Relaxed structures from a DFT study of NO adsorbed on Ru(0001) precovered with 2.9 tmm per nm²

They can include metastable forms and reference structures, such as a clean host or a free molecule. Learned potentials proposed many of the starting structures, and made any amorphous part.

A slab (C12H18NORu64), relaxed in rev-vdW-DF2 with the first 32 atoms held:
96
Lattice="10.8425 0 0 -5.4212 9.3898 0 0 0 22.5" pbc="T T F"
Ru 0 1.565 6
Ru 2.711 1.565 6
Ru 5.421 1.565 6
Ru 8.132 1.565 6
Ru -1.355 3.912 6
Ru 1.355 3.912 6
Ru 4.066 3.912 6
Ru 6.777 3.912 6
Ru -2.711 6.26 6
Ru 0 6.26 6
Ru 2.711 6.26 6
Ru 5.421 6.26 6
Ru -4.066 8.607 6
Ru -1.355 8.607 6
Ru 1.355 8.607 6
Ru 4.066 8.607 6
Ru 1.355 0.783 8.138
Ru 4.066 0.783 8.138
Ru 6.777 0.783 8.138
Ru 9.487 0.783 8.138
Ru 0 3.13 8.138
Ru 2.711 3.13 8.138
Ru 5.421 3.13 8.138
Ru 8.132 3.13 8.138
Ru -1.355 5.477 8.138
Ru 1.355 5.477 8.138
Ru 4.066 5.477 8.138
Ru 6.777 5.477 8.138
Ru -2.711 7.825 8.138
Ru 0 7.825 8.138
Ru 2.711 7.825 8.138
Ru 5.421 7.825 8.138
Ru 0.012 1.57 10.254
Ru 2.704 1.563 10.28
Ru 5.42 1.57 10.256
Ru 8.154 1.569 10.273
Ru -1.36 3.902 10.27
Ru 1.354 3.911 10.261
Ru 4.067 3.921 10.251
Ru 6.781 3.911 10.255
Ru -2.705 6.239 10.255
Ru 0.002 6.249 10.277
Ru 5.427 6.242 10.265
Ru 2.711 6.253 10.281
Ru -4.072 8.608 10.256
Ru -1.349 8.605 10.257
Ru 1.358 8.603 10.269
Ru 4.075 8.617 10.286
Ru 4.062 0.792 12.293
Ru 6.702 0.766 12.343
Ru 2.75 3.112 12.349
Ru 5.428 3.154 12.287
Ru 0.013 7.81 12.294
Ru 2.735 7.848 12.331
Ru 5.423 7.783 12.3
Ru -2.702 7.885 12.337
Ru 1.352 0.762 12.366
Ru 8.076 3.102 12.397
Ru -0.02 3.155 12.38
Ru 1.33 5.445 12.371
Ru -1.354 5.482 12.375
Ru 4.076 5.476 12.359
Ru 6.774 5.503 12.364
Ru 9.454 0.709 12.454
N 0.043 1.594 13.656
C 8.581 0.018 14.322
C 7.499 1.022 14.438
H 2.734 8.367 14.425
C 6.148 0.55 14.481
C 7.807 2.464 14.502
C 2.914 3.122 14.504
C 2.764 4.559 14.497
C 1.456 5.172 14.518
C 3.944 5.389 14.511
C -1.479 5.937 14.497
C 6.865 6.062 14.458
C -2.69 6.738 14.474
C -2.639 8.171 14.512
H 5.371 1.234 14.838
H 6.04 6.715 14.776
H 0.574 8.898 14.79
O 0.134 1.68 14.902
H 2.082 2.548 14.925
H 3.896 2.778 14.854
H 0.655 4.519 14.88
H 4.828 4.885 14.906
H 3.808 6.392 14.935
H -0.604 6.488 14.855
H -1.702 8.621 14.855
H -3.53 8.692 14.881
H 9.419 0.107 15.027
H 8.779 2.686 14.966
H 6.998 3.044 14.969
H -1.582 4.962 14.992
H 6.854 5.107 14.999
H 1.435 6.168 14.978

A slab (C12H18NORu64), relaxed in rev-vdW-DF2 with the first 32 atoms held:
96
Lattice="10.8425 0 0 -5.4212 9.3898 0 0 0 22.5" pbc="T T F"
Ru 0 1.565 6
Ru 2.711 1.565 6
Ru 5.421 1.565 6
Ru 8.132 1.565 6
Ru -1.355 3.912 6
Ru 1.355 3.912 6
Ru 4.066 3.912 6
Ru 6.777 3.912 6
Ru -2.711 6.26 6
Ru 0 6.26 6
Ru 2.711 6.26 6
Ru 5.421 6.26 6
Ru -4.066 8.607 6
Ru -1.355 8.607 6
Ru 1.355 8.607 6
Ru 4.066 8.607 6
Ru 1.355 0.783 8.138
Ru 4.066 0.783 8.138
Ru 6.777 0.783 8.138
Ru 9.487 0.783 8.138
Ru 0 3.13 8.138
Ru 2.711 3.13 8.138
Ru 5.421 3.13 8.138
Ru 8.132 3.13 8.138
Ru -1.355 5.477 8.138
Ru 1.355 5.477 8.138
Ru 4.066 5.477 8.138
Ru 6.777 5.477 8.138
Ru -2.711 7.825 8.138
Ru 0 7.825 8.138
Ru 2.711 7.825 8.138
Ru 5.421 7.825 8.138
Ru 0.012 1.569 10.254
Ru 2.704 1.562 10.28
Ru 5.42 1.569 10.256
Ru 8.153 1.568 10.274
Ru -1.359 3.902 10.27
Ru 1.354 3.911 10.261
Ru 4.067 3.92 10.251
Ru 6.781 3.91 10.256
Ru -2.705 6.239 10.255
Ru 0.002 6.248 10.277
Ru 5.427 6.241 10.265
Ru 2.711 6.252 10.281
Ru -4.072 8.607 10.257
Ru -1.349 8.604 10.257
Ru 1.358 8.603 10.269
Ru 4.075 8.616 10.285
Ru 4.061 0.79 12.293
Ru 6.703 0.764 12.344
Ru 2.75 3.109 12.348
Ru 5.427 3.151 12.287
Ru 0.012 7.809 12.294
Ru 2.735 7.846 12.331
Ru 5.423 7.782 12.3
Ru -2.703 7.882 12.338
Ru 1.353 0.759 12.366
Ru 8.076 3.1 12.397
Ru -0.02 3.152 12.379
Ru 1.328 5.443 12.371
Ru -1.356 5.479 12.376
Ru 4.075 5.474 12.36
Ru 6.772 5.5 12.364
Ru 9.454 0.707 12.454
N 0.043 1.59 13.655
C 8.586 0.012 14.322
C 7.504 1.016 14.438
H 2.74 8.359 14.425
C 6.153 0.544 14.481
C 7.813 2.457 14.502
C 2.912 3.107 14.504
C 2.759 4.543 14.496
C 1.45 5.155 14.516
C 3.938 5.376 14.51
C -1.487 5.901 14.504
C 6.858 6.03 14.464
C -2.697 6.702 14.478
C -2.644 8.137 14.512
H 5.377 1.228 14.84
H 6.035 6.684 14.784
H 0.578 8.892 14.789
O 0.132 1.678 14.9
H 2.08 2.531 14.923
H 3.895 2.765 14.854
H 0.65 4.499 14.875
H 4.821 4.87 14.905
H -0.613 6.449 14.867
H 3.8 6.377 14.938
H -1.708 8.584 14.862
H -3.535 8.656 14.883
H 9.426 0.101 15.025
H 8.786 2.679 14.963
H 7.006 3.037 14.972
H -1.593 4.923 14.991
H 6.844 5.073 14.999
H 1.427 6.149 14.981

A slab (C12H18NORu64), relaxed in rev-vdW-DF2 with the first 32 atoms held:
96
Lattice="10.8425 0 0 -5.4212 9.3898 0 0 0 22.5" pbc="T T F"
Ru 0 1.565 6
Ru 2.711 1.565 6
Ru 5.421 1.565 6
Ru 8.132 1.565 6
Ru -1.355 3.912 6
Ru 1.355 3.912 6
Ru 4.066 3.912 6
Ru 6.777 3.912 6
Ru -2.711 6.26 6
Ru 0 6.26 6
Ru 2.711 6.26 6
Ru 5.421 6.26 6
Ru -4.066 8.607 6
Ru -1.355 8.607 6
Ru 1.355 8.607 6
Ru 4.066 8.607 6
Ru 1.355 0.783 8.138
Ru 4.066 0.783 8.138
Ru 6.777 0.783 8.138
Ru 9.487 0.783 8.138
Ru 0 3.13 8.138
Ru 2.711 3.13 8.138
Ru 5.421 3.13 8.138
Ru 8.132 3.13 8.138
Ru -1.355 5.477 8.138
Ru 1.355 5.477 8.138
Ru 4.066 5.477 8.138
Ru 6.777 5.477 8.138
Ru -2.711 7.825 8.138
Ru 0 7.825 8.138
Ru 2.711 7.825 8.138
Ru 5.421 7.825 8.138
Ru 0.008 1.564 10.247
Ru 2.704 1.566 10.28
Ru 5.417 1.57 10.25
Ru 8.154 1.568 10.273
Ru -1.365 3.9 10.255
Ru 1.359 3.912 10.258
Ru 4.068 3.924 10.257
Ru 6.782 3.91 10.27
Ru 5.422 6.25 10.268
Ru -2.716 6.251 10.255
Ru 0.005 6.251 10.284
Ru 2.715 6.251 10.283
Ru -4.081 8.601 10.253
Ru -1.348 8.606 10.258
Ru 1.353 8.595 10.266
Ru 4.085 8.604 10.291
Ru 4.052 0.796 12.291
Ru 6.694 0.755 12.325
Ru 5.419 3.155 12.291
Ru -1.366 5.434 12.305
Ru 0 7.797 12.298
Ru 2.729 7.842 12.332
Ru -2.662 7.863 12.33
Ru 1.351 0.777 12.358
Ru -0.032 3.143 12.361
Ru 2.741 3.116 12.354
Ru 8.07 3.093 12.398
Ru 1.305 5.439 12.374
Ru 4.055 5.483 12.376
Ru 6.828 5.464 12.363
Ru 5.468 7.797 12.39
Ru 9.445 0.707 12.451
N 0.02 1.61 13.657
C 8.509 0.047 14.309
C 6.055 0.509 14.445
C 7.396 1.012 14.422
H 2.7 8.38 14.414
C 7.679 2.457 14.484
C 2.828 3.138 14.516
C 2.591 4.564 14.501
C 1.257 5.131 14.53
C 3.733 5.455 14.507
C 7.277 5.702 14.468
C -3.643 7.156 14.49
C 5.914 7.832 14.527
C -2.432 7.934 14.493
H 0.495 8.853 14.748
H 5.256 1.176 14.789
H -2.577 5.306 14.753
H -1.526 7.412 14.828
O 0.077 1.724 14.902
H 2.029 2.515 14.928
H 3.827 2.864 14.882
H 6.852 3.033 14.921
H 0.464 4.447 14.86
H 3.495 6.452 14.89
H -4.865 8.864 14.889
H -2.516 8.959 14.873
H 9.333 0.166 15.024
H 8.636 2.702 14.969
H 4.627 5.031 14.979
H 6.482 5.181 15.012
H 1.185 6.119 15.001
H 5.126 7.272 15.029
